Simulation summary

HSE06 run on tetragonal BaSrTa2N2O4 in I4mm (remark: doubtful: it includes the strain energy of another functional's geometry) finished: ΔH_mix relative to SrTaNO2 (P4mm) and BaTaNO2 (P4mm) = 5.047 meV atom⁻¹